{"formula": "AgBS2", "sg": "R3c", "case": "holes", "xc": "r²SCAN + SOC", "thermoelectric power at 600 K and a carrier density of 1e+18 cm⁻³ [μV K⁻¹]": 688, "thermoelectric power at 600 K and a carrier density of 1e+19 cm⁻³ [μV K⁻¹]": 490, "thermoelectric power at 600 K and a carrier density of 1e+20 cm⁻³ [μV K⁻¹]": 292, "thermoelectric power at 600 K and a carrier density of 1e+21 cm⁻³ [μV K⁻¹]": 104}
{"formula": "Br₃Pr", "sg": "P6₃/m", "case": "conduction-band electrons", "xc": "r²SCAN + SOC", "thermoelectric power at 600 K and a carrier density of 1e+18 cm⁻³ [μV K⁻¹]": -662, "thermoelectric power at 600 K and a carrier density of 1e+19 cm⁻³ [μV K⁻¹]": -464, "thermoelectric power at 600 K and a carrier density of 1e+20 cm⁻³ [μV K⁻¹]": -278, "thermoelectric power at 600 K and a carrier density of 1e+21 cm⁻³ [μV K⁻¹]": -141}
{"formula": "AgAlSe2", "sg": "P42/m", "case": "holes", "xc": "HSE06 + SOC", "thermoelectric power at 600 K and a carrier density of 1e+18 cm⁻³ [μV K⁻¹]": 607, "thermoelectric power at 600 K and a carrier density of 1e+19 cm⁻³ [μV K⁻¹]": 409, "thermoelectric power at 600 K and a carrier density of 1e+20 cm⁻³ [μV K⁻¹]": 219, "thermoelectric power at 600 K and a carrier density of 1e+21 cm⁻³ [μV K⁻¹]": 72}
{"formula": "Cs₂F₆Pt", "sg": "P-3m1", "case": "conduction-band electrons", "xc": "r²SCAN + SOC", "remark": "The electrons are so heavy that they may hop rather than move in bands, which the calculation assumes", "thermoelectric power at 600 K and a carrier density of 1e+18 cm⁻³ [μV K⁻¹]": -811, "thermoelectric power at 600 K and a carrier density of 1e+19 cm⁻³ [μV K⁻¹]": -613, "thermoelectric power at 600 K and a carrier density of 1e+20 cm⁻³ [μV K⁻¹]": -414, "thermoelectric power at 600 K and a carrier density of 1e+21 cm⁻³ [μV K⁻¹]": -215}
{"formula": "wolframite-type InO₄V", "case": "conduction-band electrons", "xc": "r²SCAN + SOC", "thermoelectric power at 600 K and a carrier density of 1e+18 cm⁻³ [μV K⁻¹]": -742, "thermoelectric power at 600 K and a carrier density of 1e+19 cm⁻³ [μV K⁻¹]": -544, "thermoelectric power at 600 K and a carrier density of 1e+20 cm⁻³ [μV K⁻¹]": -347, "thermoelectric power at 600 K and a carrier density of 1e+21 cm⁻³ [μV K⁻¹]": -162}
{"formula": "C₁₆H₁₂Ag₂N₈", "sg": "P-1", "case": "mobile holes (h⁺)", "xc": "HSE06 + SOC", "thermoelectric power at 600 K and a carrier density of 1e+18 cm⁻³ [μV K⁻¹]": 679, "thermoelectric power at 600 K and a carrier density of 1e+19 cm⁻³ [μV K⁻¹]": 481, "thermoelectric power at 600 K and a carrier density of 1e+20 cm⁻³ [μV K⁻¹]": 285, "thermoelectric power at 600 K and a carrier density of 1e+21 cm⁻³ [μV K⁻¹]": 101}
{"formula": "rhombohedral LaGaO3", "sg": "R-3c", "case": "holes", "xc": "HSE06 + SOC", "thermoelectric power at 600 K and a carrier density of 1e+18 cm⁻³ [μV K⁻¹]": 829, "thermoelectric power at 600 K and a carrier density of 1e+19 cm⁻³ [μV K⁻¹]": 631, "thermoelectric power at 600 K and a carrier density of 1e+20 cm⁻³ [μV K⁻¹]": 433, "thermoelectric power at 600 K and a carrier density of 1e+21 cm⁻³ [μV K⁻¹]": 238}
{"formula": "Ge₃S₂Se", "sg": "P2₁/m", "case": "conduction-band electrons", "xc": "HSE06 + SOC", "thermoelectric power at 600 K and a carrier density of 1e+18 cm⁻³ [μV K⁻¹]": -507, "thermoelectric power at 600 K and a carrier density of 1e+19 cm⁻³ [μV K⁻¹]": -315, "thermoelectric power at 600 K and a carrier density of 1e+20 cm⁻³ [μV K⁻¹]": -163, "thermoelectric power at 600 K and a carrier density of 1e+21 cm⁻³ [μV K⁻¹]": -94}
{"formula": "ordered Cs₀.₅Li₀.₅F", "sg": "C2/c", "case": "conduction-band electrons", "xc": "HSE06 + SOC", "thermoelectric power at 600 K and a carrier density of 1e+18 cm⁻³ [μV K⁻¹]": -493, "thermoelectric power at 600 K and a carrier density of 1e+19 cm⁻³ [μV K⁻¹]": -298, "thermoelectric power at 600 K and a carrier density of 1e+20 cm⁻³ [μV K⁻¹]": -125}
{"formula": "Ga₃Ru", "sg": "P4₂/mnm", "case": "mobile holes (h⁺)", "xc": "HSE06 + SOC", "thermoelectric power at 600 K and a carrier density of 1e+18 cm⁻³ [μV K⁻¹]": 574, "thermoelectric power at 600 K and a carrier density of 1e+19 cm⁻³ [μV K⁻¹]": 378, "thermoelectric power at 600 K and a carrier density of 1e+20 cm⁻³ [μV K⁻¹]": 193, "thermoelectric power at 600 K and a carrier density of 1e+21 cm⁻³ [μV K⁻¹]": 83}
{"formula": "Rb₂Se₃", "sg": "Cmc2₁", "case": "conduction-band electrons", "xc": "r²SCAN + SOC", "remark": "The undoped crystal's own electrons and holes change the coefficient by 10 μV/K or more up to 10¹⁸ per cm³ at 900 K, and the second set's often at heavier doping and lower temperature too. Those values hang on the gap, and on giving electrons and holes the same relaxation time. r2SCAN usually makes a gap too narrow. HSE06 gives these bands a gap of 1.55 eV", "thermoelectric power at 600 K and a carrier density of 1e+18 cm⁻³ [μV K⁻¹]": -562, "thermoelectric power at 600 K and a carrier density of 1e+19 cm⁻³ [μV K⁻¹]": -365, "thermoelectric power at 600 K and a carrier density of 1e+20 cm⁻³ [μV K⁻¹]": -180, "thermoelectric power at 600 K and a carrier density of 1e+21 cm⁻³ [μV K⁻¹]": -41}
{"formula": "BaSr5Te6", "sg": "C2/m", "case": "holes", "xc": "HSE06 + SOC", "thermoelectric power at 600 K and a carrier density of 1e+18 cm⁻³ [μV K⁻¹]": 555, "thermoelectric power at 600 K and a carrier density of 1e+19 cm⁻³ [μV K⁻¹]": 358, "thermoelectric power at 600 K and a carrier density of 1e+20 cm⁻³ [μV K⁻¹]": 175, "thermoelectric power at 600 K and a carrier density of 1e+21 cm⁻³ [μV K⁻¹]": 55}
{"formula": "BaF₈SrZn₂", "sg": "I-4", "case": "mobile holes (h⁺)", "xc": "r²SCAN + SOC", "remark": "The holes are so heavy that they may hop rather than move in bands, which the calculation assumes", "thermoelectric power at 600 K and a carrier density of 1e+18 cm⁻³ [μV K⁻¹]": 750, "thermoelectric power at 600 K and a carrier density of 1e+19 cm⁻³ [μV K⁻¹]": 552, "thermoelectric power at 600 K and a carrier density of 1e+20 cm⁻³ [μV K⁻¹]": 354, "thermoelectric power at 600 K and a carrier density of 1e+21 cm⁻³ [μV K⁻¹]": 157}
{"formula": "Bi₂S₃", "sg": "R-3m", "case": "mobile holes (h⁺)", "xc": "r²SCAN + SOC", "remark": "The undoped crystal's own electrons and holes change the coefficient by 10 μV/K or more up to 10¹⁹ per cm³ at 600 K and up to 10²⁰ at 900 K, and the second set's often at heavier doping and lower temperature too. Those values, of which some even have their sign reversed, hang on the gap, and on giving electrons and holes the same relaxation time. r2SCAN usually makes a gap too narrow. HSE06 gives these bands a gap of 0.61 eV", "thermoelectric power at 600 K and a carrier density of 1e+18 cm⁻³ [μV K⁻¹]": 136, "thermoelectric power at 600 K and a carrier density of 1e+19 cm⁻³ [μV K⁻¹]": 460, "thermoelectric power at 600 K and a carrier density of 1e+20 cm⁻³ [μV K⁻¹]": 295, "thermoelectric power at 600 K and a carrier density of 1e+21 cm⁻³ [μV K⁻¹]": 135}
{"formula": "Co₃InS₂Sn", "sg": "R-3m", "case": "mobile holes (h⁺)", "xc": "r²SCAN + SOC", "remark": "The undoped crystal's own electrons and holes change the coefficient by 10 μV/K or more up to 10¹⁹ per cm³ at 300 K, up to 10²⁰ at 600 K and up to 10²¹ at 900 K, and the second set's often at heavier doping and lower temperature too. Those values hang on the gap, and on giving electrons and holes the same relaxation time. r2SCAN usually makes a gap too narrow. HSE06 gives these bands a gap of 0.62 eV", "thermoelectric power at 600 K and a carrier density of 1e+18 cm⁻³ [μV K⁻¹]": 73, "thermoelectric power at 600 K and a carrier density of 1e+19 cm⁻³ [μV K⁻¹]": 93, "thermoelectric power at 600 K and a carrier density of 1e+20 cm⁻³ [μV K⁻¹]": 200, "thermoelectric power at 600 K and a carrier density of 1e+21 cm⁻³ [μV K⁻¹]": 118}
{"formula": "Cl₄Zr", "sg": "P2/c", "case": "mobile holes (h⁺)", "xc": "r²SCAN + SOC", "thermoelectric power at 600 K and a carrier density of 1e+18 cm⁻³ [μV K⁻¹]": 782, "thermoelectric power at 600 K and a carrier density of 1e+19 cm⁻³ [μV K⁻¹]": 583, "thermoelectric power at 600 K and a carrier density of 1e+20 cm⁻³ [μV K⁻¹]": 386, "thermoelectric power at 600 K and a carrier density of 1e+21 cm⁻³ [μV K⁻¹]": 192}
{"formula": "SrScO(AsO4)", "sg": "C2/c", "case": "electrons", "xc": "r²SCAN + SOC", "thermoelectric power at 600 K and a carrier density of 1e+18 cm⁻³ [μV K⁻¹]": -499, "thermoelectric power at 600 K and a carrier density of 1e+19 cm⁻³ [μV K⁻¹]": -304, "thermoelectric power at 600 K and a carrier density of 1e+20 cm⁻³ [μV K⁻¹]": -129}
{"formula": "Pd3Pb2S2", "sg": "R-3m", "case": "holes", "xc": "r²SCAN + SOC", "remark": "The undoped crystal's own electrons and holes change the coefficient by 10 μV/K or more up to 10²¹ per cm³ at 300 K, up to 10²¹ at 600 K and up to 10²¹ at 900 K, and the second set's often at heavier doping and lower temperature too. Those values, of which some even have their sign reversed, hang on the overlap, and on giving electrons and holes the same relaxation time. r2SCAN can close a real gap", "thermoelectric power at 600 K and a carrier density of 1e+18 cm⁻³ [μV K⁻¹]": -32, "thermoelectric power at 600 K and a carrier density of 1e+19 cm⁻³ [μV K⁻¹]": -32, "thermoelectric power at 600 K and a carrier density of 1e+20 cm⁻³ [μV K⁻¹]": -28, "thermoelectric power at 600 K and a carrier density of 1e+21 cm⁻³ [μV K⁻¹]": 10}
{"formula": "F₅GaSn", "sg": "C2/c", "case": "conduction-band electrons", "xc": "r²SCAN + SOC", "thermoelectric power at 600 K and a carrier density of 1e+18 cm⁻³ [μV K⁻¹]": -634, "thermoelectric power at 600 K and a carrier density of 1e+19 cm⁻³ [μV K⁻¹]": -437, "thermoelectric power at 600 K and a carrier density of 1e+20 cm⁻³ [μV K⁻¹]": -249, "thermoelectric power at 600 K and a carrier density of 1e+21 cm⁻³ [μV K⁻¹]": -105}
{"formula": "BaAu2SnSe3S", "sg": "P1", "case": "holes", "xc": "HSE06 + SOC", "thermoelectric power at 600 K and a carrier density of 1e+18 cm⁻³ [μV K⁻¹]": 509, "thermoelectric power at 600 K and a carrier density of 1e+19 cm⁻³ [μV K⁻¹]": 312, "thermoelectric power at 600 K and a carrier density of 1e+20 cm⁻³ [μV K⁻¹]": 133}
{"formula": "ordered In₀.₂₅Ga₀.₇₅N", "sg": "P3m1", "case": "mobile holes (h⁺)", "xc": "r²SCAN + SOC", "remark": "The undoped crystal's own electrons and holes change the coefficient by 10 μV/K or more up to 10¹⁸ per cm³ at 900 K, and the second set's often at heavier doping and lower temperature too. Those values hang on the gap, and on giving electrons and holes the same relaxation time. r2SCAN usually makes a gap too narrow. HSE06 gives these bands a gap of 1.85 eV", "thermoelectric power at 600 K and a carrier density of 1e+18 cm⁻³ [μV K⁻¹]": 690, "thermoelectric power at 600 K and a carrier density of 1e+19 cm⁻³ [μV K⁻¹]": 492, "thermoelectric power at 600 K and a carrier density of 1e+20 cm⁻³ [μV K⁻¹]": 294, "thermoelectric power at 600 K and a carrier density of 1e+21 cm⁻³ [μV K⁻¹]": 98}
{"formula": "F₈GeSr₂", "sg": "C2/m", "case": "mobile holes (h⁺)", "xc": "r²SCAN + SOC", "thermoelectric power at 600 K and a carrier density of 1e+18 cm⁻³ [μV K⁻¹]": 777, "thermoelectric power at 600 K and a carrier density of 1e+19 cm⁻³ [μV K⁻¹]": 578, "thermoelectric power at 600 K and a carrier density of 1e+20 cm⁻³ [μV K⁻¹]": 380, "thermoelectric power at 600 K and a carrier density of 1e+21 cm⁻³ [μV K⁻¹]": 180}
{"formula": "stannite BeCu₂S₄Sn", "case": "mobile holes (h⁺)", "xc": "r²SCAN + SOC", "remark": "The undoped crystal's own electrons and holes change the coefficient by 10 μV/K or more up to 10¹⁹ per cm³ at 600 K and up to 10²⁰ at 900 K, and the second set's often at heavier doping and lower temperature too. Those values, of which some even have their sign reversed, hang on the gap, and on giving electrons and holes the same relaxation time. r2SCAN usually makes a gap too narrow. HSE06 gives these bands a gap of 1.16 eV", "thermoelectric power at 600 K and a carrier density of 1e+18 cm⁻³ [μV K⁻¹]": -54, "thermoelectric power at 600 K and a carrier density of 1e+19 cm⁻³ [μV K⁻¹]": 386, "thermoelectric power at 600 K and a carrier density of 1e+20 cm⁻³ [μV K⁻¹]": 263, "thermoelectric power at 600 K and a carrier density of 1e+21 cm⁻³ [μV K⁻¹]": 121}
{"formula": "F₈Sn₃", "sg": "P2₁/c", "case": "conduction-band electrons", "xc": "r²SCAN + SOC", "thermoelectric power at 600 K and a carrier density of 1e+18 cm⁻³ [μV K⁻¹]": -659, "thermoelectric power at 600 K and a carrier density of 1e+19 cm⁻³ [μV K⁻¹]": -462, "thermoelectric power at 600 K and a carrier density of 1e+20 cm⁻³ [μV K⁻¹]": -271, "thermoelectric power at 600 K and a carrier density of 1e+21 cm⁻³ [μV K⁻¹]": -105}